Computed values

1. AgHgGaSe₃ (C2, monoclinic): r²SCAN+rVV10 density-of-states mass of the electrons 0.16 mₑ, electron mass in the lightest direction 0.14 mₑ, electron mass in the heaviest direction 0.19 mₑ, electrons' distance to the next band at their edge 1.14 eV, density-of-states mass of the holes 1.81 mₑ, hole mass in the lightest direction 0.81 mₑ
2. InSnSbO₆ (P312, trigonal): r2SCAN meta-GGA density-of-states mass of the electrons 0.22 mₑ, electron mass in the lightest direction 0.22 mₑ, electron mass in the heaviest direction 0.24 mₑ, electrons' distance to the next band at their edge 5.00 eV, density-of-states mass of the holes 13.32 mₑ, hole mass in the lightest direction 1.51 mₑ
3. Li2Be2SiTe5 (Imm2): r2SCAN meta-GGA density-of-states mass of the electrons 2.09 mₑ, electron mass in the lightest direction 0.13 mₑ, electron mass in the heaviest direction 16.16 mₑ, electrons' distance to the next band at their edge 1.84 eV, density-of-states mass of the holes 1.03 mₑ, hole mass in the lightest direction 0.23 mₑ
4. BaAg₂GeSe₄ (I222, orthorhombic): r²SCAN+rVV10 density-of-states mass of the electrons 0.44 mₑ, electron mass in the lightest direction 0.37 mₑ, electron mass in the heaviest direction 0.53 mₑ, electrons' distance to the next band at their edge 2.07 eV, density-of-states mass of the holes 0.38 mₑ, hole mass in the lightest direction 0.32 mₑ